DFT results

YbCl2 (Pnnm), constrained to the YbBr2 lattice | MS-PBEl (remark: 4f levels left out) | calculated direct band gap 5.559 eV
Mg2GeO4 (Imma) | mTASK | calculated direct band gap 5.119 eV [experiment: Mg2GeO4 (spinel, Fd-3m): optical gap = 5.1 eV (film, spectroscopic ellipsometry)]
Mg4Zn3CdSe8 (C2), +3% uniaxial strain along [001] | AM05 | calculated direct band gap 1.853 eV
AlBN2 (P3m1), +1.5% biaxial strain in (0001), no Poisson relaxation | GW (G0W0@PBE) | calculated direct band gap 6.351 eV